First-principles data

crystal	space group	system	method	remark	result
TaSnS3Te	P3m1, No. 156	-	LDA	-	density of states N(E) averaged over approximately EF ± 0.2 eV 0.554 states/eV per atom
TaMoRu3Ag3	P-6m2	on the lattice of TaMoRu3Pt3	r2SCAN+D3(BJ)	-	density of states N(E) averaged over approximately EF ± 0.2 eV 0.756 states/eV per atom
La2NiSi	R3m, No. 160	-	r2SCAN	-	density of states N(E) averaged over approximately EF ± 0.2 eV 0.688 states/eV per atom; Fermi velocity averaged over the Fermi surface 2.841 10⁵ m/s; Drude plasma energy ħω_p averaged over directions 2.391 eV; in-plane Drude plasma frequency 2.452 eV; orientationally averaged ρλ figure of merit 27.99 10⁻¹⁶ Ω m²; in-plane ρλ product 25.62 10⁻¹⁶ Ω m²
WPt3	Pmmm	-	PBEsol	-	density of states N(E) averaged over approximately EF ± 0.2 eV 0.631 states/eV per atom; Fermi velocity averaged over the Fermi surface 5.765 10⁵ m/s; Drude plasma energy ħω_p averaged over directions 6.599 eV; orientationally averaged ρλ figure of merit 7.549 10⁻¹⁶ Ω m²
Pb2NH	P-3m1, No. 164	-	HSE06	-	density of states N(E) averaged over approximately EF ± 0.2 eV 0.175 states/eV per atom; Fermi velocity averaged over the Fermi surface 6.753 10⁵ m/s
ReMo2Se2Te4	P-6m2, No. 187	-	rVV10	-	density of states N(E) averaged over approximately EF ± 0.2 eV 0.323 states/eV per atom
Au2In2BiSb	P-4m2, No. 115	under biaxial strain of +3% in the (001) plane	HSE06	-	density of states N(E) averaged over approximately EF ± 0.2 eV 0.316 states/eV per atom; average in-plane stress (tensile positive) 2.088 GPa
Ba2IrNiO6	I4/mmm, No. 139	in the unit cell of Sr2IrNiO6	PBEsol	doubtful	density of states N(E) averaged over approximately EF ± 0.2 eV 0.306 states/eV per atom; max. atomic spin moment ms 1.686 μB
Zn3PdAg	C2/c	-	r2SCAN+D3(BJ)+SOC	-	density of states N(E) averaged over approximately EF ± 0.2 eV 0.266 states/eV per atom
Ta2Co3Cu	R-3m	+2.25% shear strain between [0001] and [1-100]	WC	-	density of states N(E) averaged over approximately EF ± 0.2 eV 1.070 states/eV per atom; E(ε) − E(0) 2.046 meV per atom; shear stress 2.378 GPa
VWIrNi	Pmmm, No. 47	-	vdW-DF-cx	-	density of states N(E) averaged over approximately EF ± 0.2 eV 0.593 states/eV per atom; Fermi velocity averaged over the Fermi surface 4.664 10⁵ m/s
SrCaFe4Ge4	Cmmm, No. 65	-	optB88-vdW	-	density of states N(E) averaged over approximately EF ± 0.2 eV 1.047 states/eV per atom; spin polarization around the Fermi energy -32.32 %; max. atomic spin moment ms 1.727 μB
CaZnAsN	P4/nmm	-	PBEsol	-	density of states N(E) averaged over approximately EF ± 0.2 eV 0.232 states/eV per atom
Sr4As	Pm-3m, No. 221	-	LDA	doubtful: the average over energy may be far from the value at the Fermi level itself, and can even change the other way	density of states N(E) averaged over approximately EF ± 0.2 eV 1.108 states/eV per atom
AgInSn2	P4/mmm, No. 123	applied [100]–[001] shear of +2.25%	r2SCAN	-	density of states N(E) averaged over approximately EF ± 0.2 eV 0.399 states/eV per atom; Fermi velocity averaged over the Fermi surface 9.689 10⁵ m/s; E(ε) − E(0) 0.149 meV per atom; shear stress 0.059 GPa
hexagonal tungsten monocarbide	P-6m2, No. 187	uniaxial strain ∥ [0001]: +1.6%	WC	-	density of states N(E) averaged over approximately EF ± 0.2 eV 0.139 states/eV per atom